Calculated properties

Crystal; Space group; Theory; Remark; Highest zone-center phonon [cm⁻¹]
Ag3PSe4; P-43m; MACE-MPA-0 (machine-learned potential); without LO-TO splitting; 319